Relaxed structures from a DFT study of CH on Se's site in free-standing monolayer 1T-ZrSe2

They can include metastable forms and reference structures, such as a clean host or a free molecule. Learned potentials proposed many of the starting structures, and made any amorphous part.

A slab (CHSe71Zr36, charge +2, net moment 1 μB), relaxed in r2SCAN+rVV10:
109
Lattice="22.7573 0 0 -11.3786 19.7084 0 0 0 19" pbc="T T F"
Se 20.751 0.915 7.791
Se 0.102 4.567 7.79
Se 17.025 1.063 7.922
Se 19.075 4.317 7.867
Se 3.89 4.463 7.936
Se -1.889 7.719 7.921
Se 11.356 17.396 7.937
Se 9.447 1.108 8.016
Se 13.255 1.09 7.988
Se 7.59 4.389 8.033
Se 11.392 4.372 8.007
Se 15.208 4.358 7.956
Se 17.106 7.646 7.956
Se 1.962 7.741 7.958
Se 5.749 7.7 7.993
Se 9.509 7.66 8.019
Se 13.301 7.651 7.993
Se 7.609 10.937 8.008
Se 11.397 10.93 8.019
Se 15.186 10.943 8.006
Se -3.797 10.971 7.988
Se -0.005 10.983 7.984
Se 3.817 10.972 7.998
Se 1.88 14.245 7.996
Se 5.683 14.204 7.999
Se 9.482 14.167 7.993
Se 13.271 14.228 8.034
Se -5.717 14.26 8.016
Se -1.921 14.255 8.003
Se 7.553 17.425 7.959
Se -3.837 17.545 8.022
Se -0.029 17.531 8.003
Se 3.763 17.508 7.985
Se 5.581 1.099 8.082
Se -7.642 17.612 8.082
Se 1.632 1.249 8.265
Zr -1.63 3.132 9.286
Zr 17.163 3.266 9.46
Zr 1.988 3.615 9.489
Zr -3.727 6.498 9.46
Zr 15.228 6.539 9.521
Zr -0.003 6.642 9.451
Zr 3.865 6.7 9.54
Zr 1.89 9.904 9.541
Zr 9.406 16.299 9.541
Zr 5.645 16.407 9.541
Zr 11.14 19.466 9.49
Zr 7.523 19.677 9.452
Zr 7.578 0.027 9.579
Zr 11.374 0.01 9.572
Zr 15.157 0.001 9.554
Zr 5.703 3.319 9.625
Zr 9.5 3.299 9.589
Zr 13.312 3.28 9.556
Zr 7.627 6.578 9.6
Zr 11.42 6.559 9.572
Zr -5.665 9.826 9.555
Zr 9.513 9.838 9.595
Zr 13.306 9.826 9.572
Zr -1.904 9.869 9.553
Zr 5.715 9.89 9.582
Zr -3.803 13.14 9.572
Zr 7.569 13.101 9.583
Zr 11.392 13.101 9.6
Zr 15.17 13.119 9.588
Zr -0.019 13.162 9.563
Zr 3.772 13.152 9.564
Zr -5.716 16.419 9.579
Zr -1.924 16.441 9.573
Zr 1.868 16.431 9.563
Zr 13.253 16.396 9.626
C 0.399 1.961 9.748
Zr -7.578 19.705 9.758
H 0.858 1.696 10.726
Se 19.164 2.191 10.948
Se -1.796 5.304 10.947
Se 11.408 2.199 11.134
Se 15.255 2.202 11.079
Se 3.715 2.314 11.14
Se 17.156 5.425 11.052
Se 5.691 5.532 11.148
Se 13.334 5.463 11.117
Se 1.887 5.596 11.126
Se -3.761 8.684 11.078
Se 11.412 8.741 11.148
Se 15.212 8.716 11.116
Se 0.001 8.772 11.09
Se 3.793 8.804 11.138
Se -5.681 12.017 11.134
Se -1.91 12.052 11.13
Se 1.879 12.065 11.132
Se -3.822 15.346 11.141
Se -0.026 15.345 11.135
Se 3.767 15.335 11.133
Se 7.548 15.309 11.139
Se 11.332 15.3 11.149
Se -9.627 18.621 11.141
Se -1.925 18.632 11.141
Se 1.883 18.624 11.131
Se 5.68 18.609 11.091
Se 9.373 18.563 11.127
Se 7.587 2.208 11.159
Se 9.514 5.48 11.155
Se 7.599 8.773 11.155
Se 9.478 12.028 11.155
Se 13.287 12.015 11.155
Se 5.674 12.054 11.155
Se -7.6 15.32 11.159
Se -5.705 18.624 11.21

A slab (CHSe71Zr36, charge +1), relaxed in r2SCAN+rVV10:
109
Lattice="22.7573 0 0 -11.3786 19.7084 0 0 0 19" pbc="T T F"
Se 20.746 0.917 7.79
Se 0.096 4.567 7.788
Se 17.02 1.07 7.933
Se 19.067 4.32 7.88
Se 3.892 4.464 7.94
Se -1.9 7.718 7.931
Se 11.355 17.391 7.944
Se 9.444 1.115 8.024
Se 13.252 1.097 8.001
Se 11.39 4.377 8.029
Se 15.204 4.362 7.98
Se 17.099 7.645 7.979
Se 1.961 7.737 7.966
Se 5.749 7.698 8.013
Se 9.505 7.662 8.05
Se 13.295 7.652 8.022
Se 7.61 10.935 8.032
Se 15.179 10.94 8.029
Se -3.807 10.968 8.001
Se -0.012 10.98 7.988
Se 3.819 10.968 8.008
Se 1.877 14.245 7.998
Se 5.686 14.202 8.009
Se 9.483 14.166 8.015
Se -5.726 14.256 8.024
Se -1.927 14.253 8.006
Se 7.556 17.425 7.968
Se -3.843 17.547 8.023
Se -0.032 17.535 8.006
Se 3.76 17.513 7.989
Se 5.575 1.104 8.088
Se 7.588 4.394 8.053
Se 11.392 10.93 8.05
Se 13.263 14.224 8.054
Se -7.651 17.613 8.089
Se 1.632 1.246 8.269
Zr -1.635 3.134 9.286
Zr 17.159 3.266 9.48
Zr 1.984 3.617 9.479
Zr -3.731 6.498 9.479
Zr 15.225 6.538 9.549
Zr -0.01 6.646 9.451
Zr 1.885 9.906 9.539
Zr 5.639 16.408 9.541
Zr 11.136 19.466 9.484
Zr 7.516 19.679 9.453
Zr 7.578 0.026 9.578
Zr 11.373 0.01 9.577
Zr 15.152 0.001 9.562
Zr 5.701 3.317 9.636
Zr 9.498 3.299 9.604
Zr 13.31 3.28 9.577
Zr 7.625 6.577 9.628
Zr 11.418 6.559 9.599
Zr 3.861 6.701 9.551
Zr -5.668 9.825 9.576
Zr 9.511 9.837 9.627
Zr 13.303 9.825 9.599
Zr -1.908 9.871 9.561
Zr 5.711 9.891 9.6
Zr -3.805 13.139 9.577
Zr 7.565 13.101 9.601
Zr 11.391 13.1 9.629
Zr 15.167 13.117 9.605
Zr -0.022 13.162 9.562
Zr 3.767 13.154 9.564
Zr 9.402 16.299 9.555
Zr -5.717 16.417 9.578
Zr -1.926 16.44 9.569
Zr 1.865 16.431 9.563
Zr 13.253 16.395 9.638
C 0.394 1.962 9.743
Zr -7.577 19.703 9.767
H 0.852 1.699 10.722
Se 19.168 2.185 10.954
Se -1.79 5.3 10.952
Se 11.403 2.193 11.146
Se 15.254 2.197 11.093
Se 3.705 2.314 11.141
Se 17.157 5.423 11.072
Se 13.33 5.46 11.139
Se 1.875 5.585 11.127
Se -3.758 8.684 11.092
Se 15.212 8.718 11.139
Se -0.001 8.77 11.092
Se 3.781 8.801 11.147
Se -5.68 12.021 11.146
Se -1.911 12.054 11.133
Se 1.875 12.065 11.131
Se -3.824 15.349 11.139
Se -0.029 15.345 11.132
Se 3.764 15.336 11.132
Se 7.542 15.317 11.149
Se -9.633 18.627 11.144
Se -1.93 18.63 11.139
Se 1.879 18.62 11.134
Se 5.679 18.608 11.094
Se 9.375 18.576 11.131
Se 7.581 2.202 11.166
Se 5.68 5.527 11.161
Se 9.509 5.475 11.178
Se 11.409 8.741 11.176
Se 7.588 8.774 11.178
Se 9.471 12.034 11.178
Se 13.288 12.019 11.178
Se 5.665 12.057 11.166
Se -7.598 15.326 11.167
Se 11.329 15.31 11.163
Se -5.706 18.623 11.212

A slab (CHSe71Zr36, net moment 1 μB), relaxed in r2SCAN+rVV10:
109
Lattice="22.7573 0 0 -11.3786 19.7084 0 0 0 19" pbc="T T F"
Se 1.939 1.072 7.692
Se 20.82 1.073 7.694
Se 0 4.429 7.696
Se 3.774 4.368 7.746
Se 11.38 17.537 7.745
Se 5.701 1.084 7.772
Se 9.486 1.087 7.8
Se 13.274 1.088 7.802
Se 17.058 1.086 7.775
Se 7.59 4.376 7.773
Se 11.381 4.372 7.79
Se 15.171 4.377 7.78
Se 18.984 4.37 7.752
Se -1.893 7.679 7.779
Se 1.892 7.679 7.774
Se 5.689 7.667 7.772
Se 9.484 7.664 7.777
Se 13.278 7.664 7.782
Se 17.071 7.668 7.781
Se 11.382 10.949 7.779
Se -3.786 10.954 7.806
Se -0.001 10.954 7.812
Se 3.787 10.954 7.799
Se 7.581 10.952 7.786
Se 15.18 10.951 7.793
Se -5.68 14.235 7.803
Se -1.894 14.234 7.819
Se 1.894 14.235 7.816
Se 5.682 14.236 7.798
Se 9.48 14.233 7.773
Se 13.281 14.232 7.775
Se -7.57 17.513 7.773
Se -3.787 17.515 7.809
Se 0.001 17.516 7.817
Se 3.788 17.516 7.809
Se 7.572 17.515 7.772
Zr 3.767 0.014 9.322
Zr 18.991 0.015 9.324
Zr 5.635 3.288 9.303
Zr 17.123 3.288 9.31
Zr 0.002 6.54 9.327
Zr 3.772 6.522 9.303
Zr 18.989 6.521 9.312
Zr 7.573 6.561 9.331
Zr 11.38 6.565 9.342
Zr 15.187 6.561 9.34
Zr 9.479 9.856 9.34
Zr 13.28 9.857 9.344
Zr 11.379 13.155 9.333
Zr 9.514 16.471 9.304
Zr 13.244 16.469 9.305
Zr 7.574 0.009 9.371
Zr 11.38 0.005 9.377
Zr 15.185 0.009 9.373
Zr 0.001 0.183 9.356
Zr -1.739 3.195 9.363
Zr 1.741 3.195 9.361
Zr 9.468 3.283 9.354
Zr 13.289 3.283 9.358
Zr -5.68 9.843 9.362
Zr -1.897 9.839 9.378
Zr 1.899 9.839 9.373
Zr 5.683 9.844 9.352
Zr -3.796 13.136 9.38
Zr 0.001 13.133 9.384
Zr 3.798 13.136 9.375
Zr -7.591 13.153 9.358
Zr 7.593 13.153 9.352
Zr -5.703 16.43 9.373
Zr -1.901 16.427 9.383
Zr 1.902 16.427 9.382
Zr 5.704 16.43 9.37
C 0.002 2.191 10.2
Se 3.758 2.192 10.889
Se 7.564 2.207 10.905
Se 11.378 2.201 10.925
Se 15.194 2.205 10.909
Se 19.002 2.19 10.893
Se -1.878 5.44 10.895
Se 1.883 5.441 10.891
Se 5.674 5.465 10.891
Se 9.476 5.481 10.909
Se 13.28 5.48 10.913
Se 17.085 5.464 10.899
Se -3.795 8.732 10.913
Se 0.003 8.739 10.92
Se 3.799 8.731 10.905
Se 7.589 8.751 10.907
Se 11.378 8.759 10.908
Se 15.169 8.751 10.915
Se -5.698 12.039 10.929
Se -1.899 12.038 10.943
Se 1.903 12.037 10.94
Se 5.7 12.038 10.922
Se 9.491 12.046 10.908
Se 13.266 12.047 10.911
Se -7.611 15.34 10.907
Se -3.8 15.33 10.941
Se 0.001 15.329 10.946
Se 3.803 15.329 10.938
Se 7.612 15.339 10.904
Se 11.379 15.349 10.892
Se -9.502 18.645 10.888
Se -5.706 18.625 10.916
Se -1.901 18.621 10.939
Se 1.901 18.62 10.94
Se 5.708 18.623 10.917
Se 9.504 18.644 10.889
H -0.001 2.191 11.308

A slab (CHSe71Zr36, net moment 1 μB), relaxed in r2SCAN+rVV10:
109
Lattice="22.7573 0 0 -11.3786 19.7084 0 0 0 19" pbc="T T F"
Se 20.751 0.913 7.786
Se 0.101 4.565 7.785
Se 17.022 1.066 7.925
Se 19.072 4.317 7.87
Se 3.895 4.461 7.938
Se -1.895 7.718 7.924
Se 11.359 17.39 7.94
Se 9.443 1.111 8.025
Se 13.25 1.096 7.995
Se 11.39 4.376 8.022
Se 15.205 4.361 7.971
Se 17.101 7.644 7.971
Se 1.965 7.738 7.961
Se 5.755 7.694 8.007
Se 9.509 7.66 8.042
Se 13.298 7.65 8.015
Se 7.614 10.932 8.019
Se 11.396 10.928 8.042
Se 15.18 10.941 8.023
Se -3.806 10.969 7.995
Se -0.007 10.981 7.981
Se 3.821 10.968 8.002
Se 1.88 14.243 7.995
Se 5.687 14.2 8.002
Se 9.489 14.162 8.008
Se -5.723 14.258 8.026
Se -1.928 14.255 8.003
Se 7.557 17.422 7.962
Se -3.845 17.548 8.024
Se -0.034 17.535 8.003
Se 3.762 17.508 7.982
Se 5.575 1.105 8.091
Se 7.59 4.392 8.051
Se 13.266 14.224 8.052
Se -7.652 17.611 8.092
Se 1.64 1.241 8.261
Zr -1.635 3.133 9.282
Zr -0.003 6.651 9.447
Zr 7.516 19.672 9.449
Zr 17.158 3.264 9.471
Zr 1.986 3.618 9.48
Zr -3.729 6.5 9.471
Zr 15.222 6.54 9.542
Zr 1.894 9.907 9.539
Zr 5.642 16.4 9.541
Zr 11.137 19.463 9.484
Zr 7.572 0.03 9.584
Zr 11.369 0.011 9.576
Zr 5.701 3.323 9.64
Zr 9.494 3.302 9.602
Zr 13.307 3.28 9.57
Zr 7.624 6.583 9.624
Zr 11.415 6.562 9.595
Zr 3.865 6.705 9.553
Zr -5.67 9.827 9.57
Zr 9.507 9.839 9.621
Zr 13.299 9.827 9.595
Zr -1.905 9.874 9.552
Zr 5.715 9.891 9.595
Zr -3.808 13.142 9.576
Zr 7.566 13.098 9.595
Zr 11.385 13.098 9.625
Zr 15.163 13.119 9.604
Zr -0.02 13.163 9.557
Zr 3.773 13.151 9.566
Zr 9.4 16.293 9.554
Zr -5.723 16.421 9.585
Zr -1.929 16.442 9.57
Zr 1.865 16.429 9.558
Zr 13.247 16.392 9.641
Zr 3.773 19.705 9.553
C 0.399 1.959 9.735
Zr 3.795 -0.002 9.765
H 0.863 1.694 10.71
Se 19.167 2.184 10.947
Se -1.79 5.302 10.946
Se 11.403 2.195 11.144
Se 15.255 2.197 11.086
Se 3.701 2.315 11.149
Se 17.158 5.422 11.062
Se 13.331 5.461 11.135
Se 1.875 5.591 11.125
Se -3.758 8.683 11.086
Se 15.211 8.717 11.135
Se -0.004 8.772 11.089
Se -5.681 12.02 11.145
Se -1.911 12.054 11.128
Se 1.872 12.068 11.131
Se -3.826 15.348 11.143
Se -0.03 15.346 11.133
Se 3.76 15.338 11.131
Se -1.93 18.632 11.143
Se 1.88 18.621 11.128
Se 5.676 18.611 11.09
Se 9.369 18.572 11.128
Se 7.58 2.207 11.174
Se 5.679 5.533 11.165
Se 9.509 5.478 11.175
Se 11.406 8.743 11.176
Se 3.778 8.807 11.152
Se 7.586 8.776 11.179
Se 9.467 12.035 11.179
Se 13.285 12.018 11.176
Se 5.66 12.06 11.164
Se -7.603 15.324 11.175
Se 7.537 15.317 11.153
Se 11.323 15.307 11.166
Se -9.636 18.629 11.151
Se -5.711 18.626 11.215

A slab (CHSe71Zr36, charge +1), relaxed in HSE06:
109
Lattice="22.7534 0 0 -11.3767 19.705 0 0 0 19" pbc="T T F"
Se 20.748 0.916 7.787
Se 0.101 4.563 7.789
Se 17.019 1.067 7.915
Se 19.069 4.317 7.866
Se 3.89 4.462 7.948
Se -1.895 7.717 7.917
Se 11.354 17.391 7.945
Se 9.436 1.116 8.024
Se 13.244 1.097 7.987
Se 11.38 4.377 8.021
Se 15.197 4.361 7.959
Se 17.095 7.647 7.959
Se 1.962 7.733 7.96
Se 5.747 7.695 8.011
Se 9.498 7.662 8.046
Se 13.287 7.654 8.008
Se 7.608 10.933 8.026
Se 11.386 10.932 8.045
Se 15.172 10.944 8.02
Se -3.808 10.971 7.987
Se -0.011 10.98 7.974
Se 3.819 10.965 7.998
Se 1.876 14.243 7.983
Se 5.686 14.199 7.996
Se 9.482 14.164 8.009
Se -5.728 14.259 8.023
Se -1.93 14.254 7.997
Se 7.557 17.424 7.958
Se -3.846 17.547 8.026
Se -0.036 17.534 7.997
Se 3.758 17.509 7.972
Se 5.574 1.105 8.097
Se 7.581 4.393 8.057
Se 13.259 14.227 8.054
Se -7.65 17.61 8.096
Se 1.625 1.252 8.268
Zr -1.629 3.13 9.278
Zr -0.012 6.647 9.445
Zr 7.512 19.677 9.443
Zr 15.148 0.003 9.54
Zr 17.158 3.267 9.453
Zr 1.983 3.618 9.483
Zr -3.73 6.496 9.455
Zr 15.222 6.538 9.523
Zr 3.861 6.704 9.549
Zr -1.909 9.87 9.541
Zr 1.883 9.906 9.523
Zr -0.023 13.161 9.545
Zr 3.765 13.153 9.547
Zr 9.397 16.294 9.545
Zr 1.864 16.429 9.545
Zr 5.636 16.406 9.521
Zr 11.132 19.463 9.482
Zr 7.578 0.028 9.582
Zr 11.371 0.011 9.567
Zr 5.7 3.319 9.643
Zr 9.496 3.3 9.6
Zr 13.308 3.281 9.558
Zr 7.624 6.578 9.627
Zr 11.416 6.559 9.587
Zr -5.668 9.824 9.558
Zr 9.509 9.836 9.62
Zr 13.301 9.824 9.586
Zr 5.71 9.892 9.591
Zr -3.805 13.137 9.567
Zr 7.562 13.099 9.59
Zr 11.388 13.098 9.624
Zr 15.163 13.115 9.599
Zr -5.716 16.413 9.581
Zr -1.926 16.438 9.562
Zr 13.248 16.392 9.64
C 0.4 1.957 9.735
Zr -7.572 19.698 9.767
H 0.855 1.693 10.713
Se 19.159 2.187 10.935
Se -1.796 5.303 10.935
Se 17.153 5.423 11.043
Se 11.405 2.194 11.131
Se 15.252 2.198 11.067
Se 3.7 2.314 11.141
Se 13.332 5.46 11.117
Se 1.873 5.59 11.121
Se -3.758 8.683 11.068
Se 15.21 8.714 11.117
Se -0.004 8.774 11.075
Se 3.777 8.805 11.136
Se -5.679 12.016 11.131
Se -1.91 12.052 11.114
Se 1.874 12.065 11.111
Se -3.821 15.345 11.132
Se -0.026 15.342 11.115
Se 3.763 15.335 11.111
Se 7.537 15.317 11.133
Se -9.634 18.627 11.14
Se -1.926 18.626 11.132
Se 1.881 18.617 11.114
Se 5.673 18.606 11.073
Se 9.368 18.572 11.119
Se 7.582 2.203 11.166
Se 5.678 5.53 11.159
Se 9.511 5.476 11.169
Se 11.409 8.74 11.162
Se 7.586 8.776 11.169
Se 9.466 12.033 11.167
Se 13.285 12.015 11.167
Se 5.661 12.059 11.151
Se -7.598 15.321 11.164
Se 11.322 15.307 11.156
Se -5.707 18.621 11.213

A slab (CHSe71Zr36, charge -1), relaxed in r2SCAN+rVV10:
109
Lattice="22.7573 0 0 -11.3786 19.7084 0 0 0 19" pbc="T T F"
Se 1.941 1.07 7.695
Se 20.817 1.07 7.697
Se 0.001 4.432 7.697
Se 5.704 1.084 7.782
Se 9.486 1.087 7.815
Se 13.273 1.087 7.816
Se 17.055 1.083 7.784
Se 3.779 4.372 7.75
Se 7.593 4.379 7.788
Se 11.38 4.374 7.807
Se 15.167 4.378 7.789
Se 18.981 4.371 7.752
Se -1.893 7.682 7.786
Se 1.894 7.683 7.786
Se 5.692 7.671 7.79
Se 9.484 7.666 7.798
Se 13.276 7.665 7.798
Se 17.067 7.67 7.79
Se 11.38 10.948 7.799
Se -3.787 10.955 7.818
Se 0.001 10.955 7.827
Se 3.789 10.955 7.82
Se 7.581 10.952 7.81
Se 15.178 10.951 7.808
Se -5.68 14.234 7.817
Se -1.894 14.234 7.833
Se 1.897 14.234 7.835
Se 5.682 14.234 7.82
Se 9.478 14.229 7.791
Se 13.28 14.229 7.79
Se -7.568 17.512 7.783
Se -3.786 17.515 7.823
Se 0.002 17.516 7.832
Se 3.789 17.515 7.826
Se 7.57 17.511 7.785
Se 11.379 17.533 7.751
Zr 3.766 0.014 9.327
Zr 18.991 0.016 9.33
Zr 5.633 3.288 9.309
Zr 17.124 3.29 9.311
Zr 0.002 6.539 9.331
Zr 3.772 6.52 9.311
Zr 18.99 6.52 9.311
Zr 9.515 16.472 9.312
Zr 13.243 16.469 9.31
Zr 7.574 0.009 9.384
Zr 11.38 0.005 9.391
Zr 15.186 0.009 9.387
Zr 0.001 0.185 9.359
Zr -1.738 3.195 9.362
Zr 1.739 3.195 9.36
Zr 9.468 3.283 9.369
Zr 13.289 3.282 9.37
Zr 7.574 6.561 9.35
Zr 11.381 6.565 9.36
Zr 15.187 6.562 9.35
Zr -5.68 9.843 9.372
Zr -1.897 9.839 9.388
Zr 1.899 9.839 9.389
Zr 5.682 9.844 9.374
Zr 9.479 9.856 9.362
Zr 13.28 9.857 9.361
Zr -3.796 13.137 9.393
Zr 0.001 13.133 9.398
Zr 3.798 13.136 9.395
Zr -7.59 13.153 9.372
Zr 7.593 13.153 9.374
Zr 11.379 13.155 9.351
Zr -5.703 16.431 9.385
Zr -1.901 16.427 9.396
Zr 1.902 16.427 9.397
Zr 5.704 16.43 9.388
C 0.002 2.19 10.198
Se 3.754 2.193 10.892
Se 7.561 2.207 10.915
Se 11.379 2.201 10.938
Se 15.198 2.208 10.917
Se 19.005 2.193 10.894
Se -1.879 5.437 10.895
Se 1.88 5.437 10.894
Se 5.67 5.462 10.901
Se 9.476 5.479 10.925
Se 13.283 5.479 10.925
Se 17.089 5.462 10.902
Se -3.795 8.728 10.919
Se 0.001 8.735 10.929
Se 3.797 8.727 10.919
Se 7.589 8.749 10.927
Se 15.172 8.75 10.926
Se 11.38 8.758 10.925
Se -5.698 12.038 10.94
Se 5.7 12.038 10.942
Se 9.492 12.047 10.927
Se 13.268 12.047 10.926
Se -7.613 15.342 10.917
Se 7.615 15.342 10.92
Se 11.381 15.353 10.902
Se -9.504 18.647 10.892
Se -5.709 18.626 10.925
Se 5.711 18.626 10.928
Se 9.507 18.647 10.894
Se -1.9 12.036 10.955
Se 1.9 12.036 10.956
Se -3.801 15.33 10.953
Se 0 15.329 10.959
Se 3.802 15.33 10.955
Se -1.901 18.621 10.952
Se 1.902 18.621 10.953
H 0.003 2.192 11.305

A slab (CHSe71Zr36, charge -1), relaxed in HSE06:
109
Lattice="22.7534 0 0 -11.3767 19.705 0 0 0 19" pbc="T T F"
Se 1.941 1.071 7.702
Se 20.811 1.072 7.705
Se 0 4.433 7.706
Se 5.701 1.083 7.787
Se 9.484 1.087 7.82
Se 13.27 1.087 7.821
Se 17.052 1.084 7.79
Se 3.777 4.371 7.755
Se 7.591 4.377 7.791
Se 11.377 4.372 7.81
Se 15.164 4.377 7.793
Se 18.977 4.37 7.759
Se -1.893 7.68 7.792
Se 1.892 7.681 7.79
Se 5.689 7.669 7.791
Se 9.482 7.664 7.798
Se 13.273 7.663 7.8
Se 17.064 7.669 7.794
Se 7.579 10.95 7.81
Se 11.377 10.946 7.799
Se 15.175 10.95 7.812
Se -3.787 10.954 7.823
Se 0 10.954 7.831
Se 3.787 10.954 7.821
Se -5.68 14.232 7.822
Se -1.894 14.232 7.839
Se 1.894 14.232 7.838
Se 5.68 14.232 7.82
Se 9.475 14.226 7.791
Se 13.278 14.226 7.791
Se -7.566 17.51 7.787
Se -3.786 17.512 7.829
Se 0 17.513 7.838
Se 3.786 17.512 7.829
Se 7.567 17.511 7.788
Se 11.376 17.529 7.753
Zr 3.765 0.015 9.333
Zr 18.988 0.016 9.336
Zr 5.63 3.288 9.31
Zr 17.12 3.29 9.314
Zr 0.002 6.539 9.337
Zr 3.771 6.518 9.311
Zr 18.986 6.518 9.314
Zr 7.571 6.56 9.347
Zr 11.376 13.153 9.347
Zr 9.513 16.47 9.309
Zr 13.238 16.467 9.308
Zr 7.572 0.009 9.386
Zr 11.377 0.005 9.393
Zr 15.182 0.009 9.388
Zr 0 0.191 9.361
Zr -1.737 3.193 9.366
Zr 1.735 3.193 9.363
Zr 9.464 3.282 9.37
Zr 13.286 3.282 9.372
Zr 11.377 6.564 9.359
Zr 15.183 6.561 9.351
Zr -5.68 9.841 9.373
Zr -1.898 9.837 9.389
Zr 1.898 9.837 9.388
Zr 5.68 9.842 9.372
Zr 9.476 9.854 9.359
Zr 13.277 9.856 9.359
Zr -3.797 13.134 9.395
Zr 0 13.131 9.4
Zr 3.797 13.135 9.394
Zr -7.59 13.152 9.372
Zr 7.591 13.152 9.371
Zr -5.703 16.428 9.387
Zr -1.902 16.424 9.399
Zr 1.901 16.424 9.399
Zr 5.703 16.427 9.386
C 0 2.19 10.192
Se 3.754 2.193 10.893
Se 7.559 2.207 10.914
Se 11.376 2.201 10.937
Se 15.193 2.208 10.916
Se 18.999 2.192 10.896
Se -1.88 5.44 10.897
Se 1.882 5.44 10.895
Se 5.669 5.462 10.897
Se 9.472 5.479 10.921
Se 13.279 5.479 10.922
Se 17.084 5.462 10.901
Se -3.795 8.727 10.917
Se 0.001 8.736 10.928
Se 3.796 8.727 10.915
Se 7.587 8.748 10.921
Se 15.167 8.748 10.923
Se 11.376 8.757 10.92
Se -5.699 12.036 10.938
Se 5.699 12.036 10.937
Se 9.49 12.045 10.921
Se 13.263 12.045 10.922
Se -7.613 15.34 10.914
Se 7.613 15.339 10.914
Se 11.377 15.349 10.897
Se -9.503 18.642 10.891
Se -5.708 18.622 10.926
Se 5.707 18.621 10.927
Se 9.503 18.641 10.893
Se -1.9 12.034 10.954
Se 1.9 12.034 10.953
Se -3.801 15.327 10.952
Se 0 15.327 10.958
Se 3.802 15.327 10.952
Se -1.902 18.618 10.952
Se 1.901 18.618 10.952
H 0.006 2.208 11.298

A slab (CHSe71Zr36, charge -2, net moment 1 μB), relaxed in r2SCAN+rVV10:
109
Lattice="22.7573 0 0 -11.3786 19.7084 0 0 0 19" pbc="T T F"
Se 1.94 1.07 7.696
Se 20.811 1.072 7.699
Se -0.003 4.437 7.698
Se 5.702 1.086 7.786
Se 9.483 1.09 7.824
Se 13.269 1.089 7.822
Se 17.049 1.086 7.793
Se 3.776 4.373 7.758
Se 7.59 4.382 7.794
Se 11.376 4.376 7.818
Se 15.162 4.38 7.798
Se 18.976 4.374 7.761
Se -1.899 7.686 7.794
Se 1.894 7.686 7.788
Se 5.686 7.673 7.8
Se 9.48 7.668 7.804
Se 13.269 7.668 7.811
Se 17.063 7.672 7.799
Se 11.375 10.949 7.805
Se -3.791 10.956 7.825
Se -0.004 10.957 7.835
Se 3.787 10.957 7.821
Se 7.577 10.954 7.821
Se 15.174 10.953 7.821
Se -5.685 14.235 7.826
Se -1.897 14.235 7.836
Se 1.891 14.237 7.842
Se 5.68 14.234 7.82
Se 9.473 14.231 7.801
Se 13.276 14.228 7.796
Se -7.572 17.511 7.787
Se -3.79 17.516 7.831
Se -0.002 17.517 7.835
Se 3.784 17.517 7.834
Se 7.566 17.511 7.788
Se 11.377 17.532 7.758
Zr 3.766 0.016 9.333
Zr 18.983 0.01 9.337
Zr 5.636 3.293 9.317
Zr 17.117 3.29 9.323
Zr 0.003 6.549 9.335
Zr 3.773 6.525 9.322
Zr 18.986 6.524 9.324
Zr 9.51 16.469 9.323
Zr 13.24 16.466 9.319
Zr 7.574 0.009 9.39
Zr 11.378 0.004 9.4
Zr 15.181 0.008 9.395
Zr -0.003 0.185 9.356
Zr -1.741 3.197 9.365
Zr 1.737 3.198 9.359
Zr 9.466 3.284 9.38
Zr 13.284 3.284 9.383
Zr 7.573 6.567 9.361
Zr 11.374 6.568 9.375
Zr 15.181 6.564 9.364
Zr -5.684 9.846 9.385
Zr -1.898 9.843 9.397
Zr 1.9 9.846 9.396
Zr 5.68 9.847 9.385
Zr 9.474 9.858 9.376
Zr 13.273 9.859 9.376
Zr -3.796 13.139 9.402
Zr 0.002 13.135 9.405
Zr 3.796 13.137 9.403
Zr -7.593 13.153 9.383
Zr 7.588 13.153 9.386
Zr 11.373 13.152 9.363
Zr -5.703 16.43 9.391
Zr -1.9 16.427 9.405
Zr 1.902 16.426 9.405
Zr 5.699 16.426 9.396
C 0 2.191 10.197
Se 3.75 2.195 10.899
Se 7.559 2.207 10.925
Se 15.198 2.209 10.929
Se 19.006 2.193 10.902
Se -1.877 5.436 10.902
Se 1.877 5.434 10.9
Se 5.668 5.463 10.916
Se 9.474 5.48 10.938
Se 13.281 5.48 10.944
Se 17.088 5.463 10.913
Se -3.795 8.727 10.93
Se 0.001 8.735 10.942
Se 3.795 8.726 10.929
Se 7.586 8.751 10.947
Se 11.38 8.759 10.94
Se 15.17 8.751 10.944
Se 9.49 12.05 10.948
Se 13.267 12.049 10.939
Se -7.613 15.345 10.927
Se 7.615 15.345 10.93
Se 11.378 15.355 10.917
Se -5.711 18.627 10.932
Se 5.71 18.626 10.942
Se -9.508 18.652 10.899
Se 9.508 18.652 10.899
Se 11.378 2.201 10.954
Se -5.699 12.04 10.956
Se -1.9 12.036 10.965
Se 1.899 12.037 10.972
Se 5.699 12.039 10.953
Se -3.802 15.332 10.967
Se 0.001 15.33 10.968
Se 3.801 15.332 10.971
Se -1.903 18.622 10.966
Se 1.902 18.622 10.963
H 0.006 2.217 11.304
